Formula, Space group, Method, Atomic volume [Å³/atom]
intermetallic Sr2ZnGa3, Pmm2, PET-OMAD-S (machine-learned potential), 25